First-principles data

| compound | space group | case | lab value | method | result |
|---|---|---|---|---|---|
| intermetallic GdTl | P4/mmm | - | - | DFT-r2SCAN | largest atomic moment 7.45 μB; magnetisation 0.00 T; size of the spin polarisation at Fermi level 0.0 %; lead of parallel spins over the best other order -36 meV per magnetic atom |
| fluorosilane | Cmc21 | - | - | rev-vdW-DF2 | magnetic moment 0.00 μB per atom |
| rubidium germanide (RbGe2) | P63/mmc | - | - | DFT-r2SCAN | magnetic moment 0.00 μB per atom |
| Ca5Pt2Cd | I4/mcm | - | - | DFT-r2SCAN | formation energy -0.72 eV per atom |
| Cu2CsICl2 | Cmcm | - | - | DFT-HSE06 | theoretical least direct gap 3.51 eV |
| potassium hexachlorotechnetate | Fm-3m | - | - | r²SCAN+rVV10 | formation energy -1.71 eV per atom |
| Ti3NbAl2 | P-3m1 | - | - | DFT-PBE | bulk modulus 124 GPa |
| bismuth selenoiodide | Pnma | - | formation enthalpy = -27.2 kcal/mol (vapour pressure measurement) | optB86b-vdW | formation energy -0.43 eV per atom |
| cesium silver fluoride (Cs2AgF4) | Cmce | - | - | DFT-r2SCAN | energy to give off F2 4.75 eV per molecule; mass that the first step gives off as F2 6.3 % |
| Na3NiO3 | Pc | - | - | DFT-r2SCAN | largest atomic moment 1.73 μB; magnetisation 0.00 T; lead of parallel spins over the best other order -185 meV per magnetic atom |
| Rb2KLuBr6 | P21/c | - | - | r²SCAN+rVV10 | volume 35.8 Å³ per atom |
| Rb2(OH)2·H2O | Pm | - | - | r²SCAN+rVV10 | formation energy -1.34 eV per atom |
| BaLa2TiS5 | I4/mcm | - | - | DFT-PBE | density 4.73 g/cm³; cohesive energy 5.38 eV/atom; states at Fermi level 0.34 per eV per atom |
| sodium cobalt sulfide (NaCo2S2) | I4/mmm | double counting: fixed, kelvin: 600 | - | PBEsol+DMFT at 600 K with a fixed double counting, paramagnetic | paramagnet's gap by DMFT 0.0 eV; mass enhancement by DMFT 3.0; electronic heat capacity coefficient γ by DMFT, per formula unit 94.0 mJ/(mol K²); paramagnet's largest lasting local moment along one axis by DMFT 1.3 μB; largest instantaneous local moment along one axis by DMFT 1.83 μB |
| Ni6Mg4SiP | R-3m | - | - | DFT-r2SCAN | volume 12.8 Å³ per atom |
| potassium lithium scandium selenide (KLiSc2Se4) | Cmcm | - | - | r²SCAN+rVV10 | theoretical band gap 1.41 eV |